SrF₂(s) (Fm-3m), etch reaction SrF2(s) + 2 CO(g) → SrF2(CO)2(g)
functional: HSE06-D3(BJ)//r2SCAN+rVV10
remark: only r2SCAN+rVV10 has a lab check's verdict
overall reaction energy per atom removed: 3.99 eV

HfO₂ (Pca2₁, orthorhombic), F_{O}–Al_{Hf} pair, charge -1, spin 1/2, on the O site with 3 Hf at a mean 2.10 Å, about C1 symmetry, nucleus: Al with 5 O at 1.89 to 2.00 Å and 1 F at 1.94 Å, part of the defect, 3.94 Å from the atom with the most spin
functional: r2SCAN on HSE06 geometries
remark: this charge is never the stable one; the electron may be partly the host's own
²⁷Al quadrupolar coupling constant: 4.21 MHz
spin density integrated over the atom's Voronoi cell: 0.001 electrons

gas-phase conversion of Ta(NH₂)₂F₃ to Ta(NH₂)₃F₂ via protonolysis by NH₃ with release of HF
functional: PBE0-D3(BJ)//ωB97X-D3(BJ)
remark: the same calculation in ωB97M-V missed its lab check on activation energies; the saddle lies below the separated products
ΔH‡ (298 K, singlet path, vs. separated reactants): 48.8 kJ mol⁻¹

diamond cubic Si (Fd-3m), Pt on Si's site next to Te on Si's site, charge +1, spin 1/2, about Cs symmetry, nucleus: Si with 3 Si at 2.32 to 2.36 Å and 1 Pt at 2.33 Å, 2.33 Å from the atom with the most spin
functional: r2SCAN on HSE06 geometries
remark: the isotropic part lacks core polarization
isotropic hyperfine interaction with the ²⁹Si nucleus: -84.4 MHz
b(²⁹Si) (A∥ = a + 2b): -22.4 MHz

molecular O₂ interstitial defect in a-InGaZnO₄, averaged over void-adjacent sites
functional: HSE06 (relaxed in HSE06) + transition-state theory with r2SCAN prefactors
remark: a learned potential made the glass; not checked against measurements; it may sooner change its charge at most sites; a lower hop is often missed; one hop doesn't show how mobile it is
log₁₀(k/s⁻¹) of the lowest-barrier O₂ migration hop at 100 °C, q = 0: -15.8
log₁₀(k/s⁻¹) of the lowest-barrier O₂ migration hop at 250 °C, q = 0: -7.8
log₁₀(k/s⁻¹) of the lowest-barrier O₂ migration hop at 400 °C, q = 0: -3.3

amorphous In-Ga-Zn oxide (In:Ga:Zn = 1:4:1), O atom (bonded to 2 In and 2 Ga; 2.70 Å from the defect) at an O vacancy holding one H (charge -1; as H on metal; the missing O was bonded to 1 In and 3 Ga; nearest metals Ga at 1.8 Å, Ga at 2.0 Å, In at 2.5 Å, Ga at 2.5 Å and Ga at 3.1 Å)
functional: r²SCAN
remark: such values missed their lab check; a learned potential made the glass; metals trap two of the electrons, and in HSE06 such forms are almost never as stable as charge +1
nuclear quadrupole coupling constant C_Q of ¹⁷O: -2.90 MHz
quadrupolar asymmetry: 0.87

Mg diffusion along the Cu(111)/Ti(0001) coincidence interface, 4:3 surface cells in registry, relative rotation 30°, titanium strained by -0.6% and -0.6%
functional: RPBE
remark: the same calculation in r2SCAN missed its lab check; an idealized interface
relative stability of substitutional Mg (energy above the lowest-energy Mg state there): 0.00 eV
relative energy of the substitutional Mg–vacancy pair on Cu sites, referenced to the most stable Mg state there: 0.55 eV
Mg interstitial(cy) energy relative to the Mg ground-state configuration there: 0.69 eV

polar orthorhombic HfO₂ (space group Pca2_1) with 3.12% of the cations replaced by Y and 3.12% by V, zero external stress, one Hf₃₀YVO₆₄ SQS supercell, one domain, index 1 for the long axis and 3 for the polar axis, pointing along P relative to fluorite
functional: GGA-PBEsol
remark: not checked against measurements
33 component of the piezoelectric strain tensor d: -1.9 pm/V
31 component of the piezoelectric strain tensor d: -6.4 pm/V
32 component of the piezoelectric strain tensor d: -2.2 pm/V
15 component of the piezoelectric strain tensor d: -4.5 pm/V
24 component of the piezoelectric strain tensor d: 8.1 pm/V
d33,f with in-plane substrate clamping, along c: -4.22 pm/V